At the ωB97M-V//ωB97X-D3(BJ) level, the gas-phase silylation NbBr5 + SiH2Cl2 → Nb(SiHCl2)Br4 + HBr (remark: not checked against measurements; an atom bridges the metal and another atom in the product) shows a reaction enthalpy at 298 K of 75.5 kJ/mol, a Gibbs energy of reaction at 100 °C and 1 bar of 80.7 kJ/mol, a Gibbs energy of reaction at 200 °C and 1 bar of 82.5 kJ/mol, a Gibbs energy of reaction at 300 °C and 1 bar of 84.3 kJ/mol and a Gibbs energy of reaction at 400 °C and 1 bar of 86.1 kJ/mol.
According to DFT (PBEsol), the band of the O-H stretch of OH bonded to two Hf (one mode per cell) at the reacting site after the step O-H* + MoO2Cl2 → O-MoO2Cl* + HCl on hydroxylated (001) surface of monoclinic HfO$_2$ with 7.6 bridging OH groups per nm² (A$_{cell}$ = 1.1 nm²) (remark: the product may have lower forms) has a mean length of the stretching bonds of 0.970 Å.
According to r²SCAN+rVV10, the reaction Sn-O + NH3 → Sn-NH2 + H-O of one molecule with one Sn-O bond in SnO$_2$ (amorphous) (in the product state for one representative 2.07 Å Sn–O bond, attacked Sn initially coordinated by 5 O, leaving O by 3 Sn at 113° and 128° to that bond) (remark: a learned potential made the glass; other bonds change too; the attacked bond doesn't fully break) has a distance from the attacked Sn to the leaving O of 2.00 Å, a distance from the attacked Sn to the molecule's N of 2.25 Å, a distance from the molecule's N to the transferred H of 2.40 Å and a distance from the leaving O to the transferred H of 1.02 Å.
At the r²SCAN+rVV10 level, Au_6 cluster on 1L-MoTe$_2$ (most stable structure located, not reacted with the substrate) (remark: this method missed its lab check; the program warned about an electronic state; the flat form isn't level) shows an energy to detach one atom as an isolated adatom of 1.96 eV.
At the LAK on r²SCAN geometries level, an O atom (bonded to 4 In; 3.33 Å from the defect) at an O vacancy holding one H (charge +1; as H on metal; the missing O was bonded to 2 In and 1 Zn; nearest metals Zn at 1.9 Å, In at 2.2 Å, In at 2.6 Å, Zn at 2.7 Å and In at 3.3 Å) in amorphous In-Zn oxide (In:Zn = 5:1) (remark: such values missed their lab check; a learned potential made the glass; includes a lasting rearrangement of the glass) shows a quadrupole coupling C_Q of ¹⁷O of -3.54 MHz.
At the r2SCAN meta-GGA level, crystalline silicon (Fd-3m) doped to 1.5×10²¹ cm⁻³ with substitutional sulfur (3.12 atomic percent) (ordered neutral dopants, r2SCAN lattice parameters of the pristine host, site symmetry -43m) (remark: not checked against measurements) shows a mean nearest-neighbor distance of S of 2.458 Å, a displacement of S from the lattice site of 0.00 Å and a mean nearest-neighbor distance of the replaced atom in the undoped host of 2.357 Å.
According to DFT (PBEsol), amorphous Ru65Zr35 (melt-quenched) (remark: a learned potential made the glass) has a typical distance from Zr to the nearest Zr of 3.10 Å, a typical distance from Zr to the nearest Ru of 2.62 Å and a typical distance from Ru to the nearest Ru of 2.53 Å.
At the PBEsol on HSE06 geometries level, a Si dangling bond (backed by two Si and one O) with B in place of the Si (charge 0; 0.9 Å into the Si from the interface; nearest its centre are B at 0.0 Å, O at 1.4 Å and Si at 2.1 Å) in a stack of (001)Si/HfO$_2$ structure (remark: atoms' shifts narrowly missed their lab check; one small model of the interface) shows an initial-state O 1s binding-energy shift caused by the defect (one atom 1.4 Å from the defect's centre) of 0.45 eV, an initial-state Si 2p binding-energy shift caused by the defect (mean over 2 atoms 2.1 Å from the defect's centre) of -0.04 eV, an initial-state Si 2p binding-energy shift caused by the defect (one atom 2.8 Å from the defect's centre) of 0.17 eV, an initial-state Si 2p binding-energy shift caused by the defect (one atom 3.1 Å from the defect's centre) of 0.02 eV, an initial-state Si 2p binding-energy shift caused by the defect (one atom 3.3 Å from the defect's centre) of 0.00 eV and an initial-state Si 2p binding-energy shift caused by the defect (mean over 3 atoms 3.7 Å from the defect's centre) of 0.01 eV.
At the HSE06-D3(BJ)//r²SCAN+rVV10 level, the reaction O-AlEt2* + N2H4 → O-AlEt(NHNH2)* + C2H6 (co-reactant's ligand exchange; following O-H* + AlEt3 → O-AlEt2* + C2H6; the grafted Al is bonded to one O and one OH of the surface) on α-cristobalite SiO2(101) with 4.9 single silanols per nm² (1.63 nm² cell) (remark: not checked against measurements) shows a reaction energy (from the separated reactants to the separated products) of -0.59 eV, a reaction energy (from the separated reactants to the separated products, at the best site found) of -1.48 eV, a reaction energy (from the separated reactants to the adsorbed products, before desorption) of -0.85 eV and a desorption energy of the gaseous product of 0.26 eV.
At the HSE06 hybrid DFT level, Ni on Si's site in Si2N2O (Cmc21) (charge -1, spin 3/2, about C1 symmetry, nucleus: Ni with 1 O at 1.78 Å and 3 N at 1.87 to 1.88 Å, part of the defect and with the most spin) (remark: transition-metal guests' couplings missed their lab check; much of the isotropic part may be the PAW potential's error; the orbital term is left out, and may be large) shows an isotropic ⁶¹Ni hyperfine coupling a of 61.2 MHz.
At the r²SCAN ΔSCF level, the O atom (of those within 4 Å) whose 1s level changes most at an O vacancy (charge +2) in a-InGaZnO (In:Ga:Zn = 3:2:1) (remark: not checked against measurements; a learned potential made the glass; without the cell's charged background, about 0.2 eV higher per unit of positive charge; some sites aren't minima in HSE06; some sites include a lasting rearrangement of the glass) shows a core-level O 1s binding-energy shift (relative to its element's mean in the defect-free film, mean over 36 sites) of 0.38 eV, a core-level O 1s binding-energy shift (relative to its element's mean in the defect-free film, lowest of 36 sites) of -0.66 eV, a core-level O 1s binding-energy shift (relative to its element's mean in the defect-free film, highest of 36 sites) of 1.46 eV, a core-level O 1s binding-energy shift (relative to its element's mean in the defect-free film, mean over the 4 sites where it's bonded to 2 In and 1 Ga) of 0.18 eV, a core-level O 1s binding-energy shift (relative to its element's mean in the defect-free film, mean over the 5 sites where it's bonded to 2 In, 1 Ga and 1 Zn) of 0.62 eV and a core-level O 1s binding-energy shift (relative to its element's mean in the defect-free film, mean over the 3 sites where it's bonded to 3 In) of 0.13 eV.
According to rev-vdW-DF2, interstitial boron beneath the stepped Ir(211) surface (B in its lowest-energy position at 2.15–4.3 Å depth, 1.4 atoms nm⁻²) has a vibrational frequency of B in the fixed host (lowest of three modes) of 662 cm⁻¹, a vibrational frequency of B in the fixed host (middle of three modes) of 681 cm⁻¹ and a vibrational frequency of B in the fixed host (highest of three modes) of 684 cm⁻¹.
At the r²SCAN+rVV10 level, one CH4 molecule on free-standing graphene with a 16-atom hole (four rings, fused as in pyrene) whose 10 rim atoms are replaced by O (at the physisorption minimum) shows a distance of its centre of mass from the sheet's mid-plane of 3.24 Å, a lateral distance of its centre of mass from the defect's centre of 4.73 Å, a Bader charge of the molecule of 0.00 e, a shortest distance from the molecule's C to the sheet's C of 3.27 Å, a shortest distance from the molecule's H to the sheet's O of 2.87 Å and a shortest distance from the molecule's H to the sheet's C of 2.97 Å.
According to DD-r²SCAN + one-dimensional multiphonon theory with HSE06 coupling, nitrogen replacing oxygen adjacent to a vacant zinc site (N$_{\mathrm{O}}$–Va$_{\mathrm{Zn}}$) in ZnO (overall spin moment 2 μB when the defect charge is +1, 1 μB when it is 0, metastable arrangement when it is +1) (remark: one charge is never the lowest (negative U); from an extrapolated curve; other routes probably dominate; such values missed their lab check badly, and real capture can be far faster) has a direct multiphonon capture cross-section at 300 K (electron capture at charge +1) of 1.8e-17 cm².
According to harmonic transition-state theory on r²SCAN+rVV10//rev-vdW-DF2, the reaction Mo(CO)* → Mo* + CO* on Mo/Si-terminated tetragonal MoSi2(110) (remark: the same calculation in rev-vdW-DF2 missed its lab check on barriers) has a log10 of the forward rate constant in s⁻¹ (200 °C) of 12.1, a log10 of the forward rate constant in s⁻¹ (300 °C) of 12.3, a log10 of the forward rate constant in s⁻¹ (400 °C) of 12.3 and a log10 of the backward rate constant in s⁻¹ (300 °C, per site at unit coverages) of 11.8.
According to PBE0-D3(BJ)//ωB97X-D3(BJ), the gas-phase dissociative ionization e⁻ + Se(NMe2)(OH) → Se(OH) + NMe2⁺ (rearranged) + 2 e⁻ (remark: not checked against measurements) has a thermochemical threshold energy at 0 K of 8.07 eV.
According to optB86b-vdW on r²SCAN geometries, indium diffusing by the vacancy mechanism in RhAl (Pm$\bar{3}$m) (occupying the Rh lattice site, associated with a missing Rh atom) (remark: the same calculation in r2SCAN missed its lab check; may not be converged with the cell's size; an upper bound) has an activation energy of diffusion at a fixed vacancy concentration of 2.96 eV.
At the r²SCAN+rVV10 level, the reaction Nb-O + HF → Nb-F + H-O of one molecule with one Nb-O bond in Nb$_2$O$_5$ (amorphous) (at a typical Nb–O–Nb linkage of 136°, breaking bond 1.83 Å, target Nb bonded to 5 O, leaving O to 2 Nb) (remark: barely checked against measurements; a learned potential made the glass; other bonds change too; probably about 0.2 eV too low, to judge by coupled cluster on molecules; the search is unsure in glasses with a metal; the attacked bond doesn't fully break; a higher saddle may lie on the way) shows a transition-state energy (relative to the free gas and the empty glass) of 0.33 eV and an activation barrier (from the molecule's lowest state beside the bond) of 0.93 eV.
According to ωB97X-D3(BJ), the gas-phase reaction Hf(CH3O)3Cp + SiH3OH → Hf(OSiH3)(CH3O)2Cp + CH3OH (second reactant: a molecular model of a lone silanol, in its smallest model; surface modeled: silica) has a reaction entropy at 298 K and 1 bar of -2.0 J/(mol K).
According to r²SCAN-D4/SMD//B3LYP-D4, water-driven Si-H bond cleavage of the silicon native oxide model Si(OSiH$_3$)(SiH$_3$)$_2$-H in aqueous solution with H$_3$PO$_4$ assisting (explicit solvation by 3 further H2O, 1 mol dm⁻³ etchant, by an associative mechanism) (remark: this method missed its lab check) has a Gibbs energy of the reactant complex relative to the separated reactants (25 °C) of 22.9 kJ/mol, a Gibbs energy of the first transition state relative to the separated reactants (Si-O forms, 25 °C) of 86.1 kJ/mol, a Gibbs energy of the first intermediate relative to the separated reactants (adduct, 25 °C) of 76.2 kJ/mol, a Gibbs energy of the second intermediate relative to the separated reactants (adduct, 25 °C) of 82.6 kJ/mol, a Gibbs energy of the third transition state relative to the separated reactants (Si-H breaks and 2 H transfers, 25 °C) of 84.7 kJ/mol and a Gibbs energy of the product complex relative to the separated reactants (25 °C) of -49.6 kJ/mol.
According to harmonic transition-state theory on r²SCAN+rVV10//rev-vdW-DF2, Al–F bond cleavage in Al(N(CH$_3$)$_2$)F* to give Al(N(CH$_3$)$_2$)* and F* on Al-terminated NiAl(100) (remark: the same calculation in rev-vdW-DF2 missed its lab check on barriers) has a log10 of the forward rate constant in s⁻¹ (200 °C) of 5.8, a log10 of the forward rate constant in s⁻¹ (300 °C) of 6.9, a log10 of the forward rate constant in s⁻¹ (400 °C) of 7.7 and a log10 of the backward rate constant in s⁻¹ (300 °C, per site at unit coverages) of 6.7.
According to RPBE//r²SCAN+rVV10, the etch step (*F)2(*O)(*OH)2AlF → the surface without it + AlF3(g) (AlF3 leaving; once the site has reacted with 3 HF) on bare α-Al$_2$O$_3$(1$\bar{1}$02) slab (1.22 nm² slab model) (remark: not checked against measurements; it's only for a move to another site; other bonds change too; the saddle may be that of another motion) has an overall barrier (largest rise from any state to a later one, desorption included) of 2.78 eV.
According to ωB97M-V/SMD//B3LYP-D4, the oxidation by aqueous H$_2$O$_2$ plus F⁻ anion of the Si-Si back bond of SiH$_2$-Si on an edge of an H-capped Si10 cluster ((100) model) (multi-step oxidation pathway, 3 extra explicit waters, 1 mol L⁻¹ pre-associated etchant) (remark: this method missed its lab check; the change with temperature is unreliable) has a Gibbs energy barrier at 80 °C (largest rise from the reactants or any minimum reached first) of 108.2 kJ/mol and a log10 of the Eyring rate per bond in s⁻¹ (80 °C, 1 mol/L of preassociated etchant) of -3.1.
According to PBEsol on HSE06 geometries, scandium replacing zirconium adjacent to tantalum replacing zirconium (Sc$_{\mathrm{Zr}}$–Ta$_{\mathrm{Zr}}$) in m-ZrO$_2$ (charge +1, spin 1/2, about C1 symmetry, nucleus: Sc with 7 O at 2.06 to 2.27 Å, part of the defect, 2.14 Å from the atom with the most spin) (remark: not checked against measurements) has a quadrupole coupling eQVzz/h of ⁴⁵Sc of -6.66 MHz.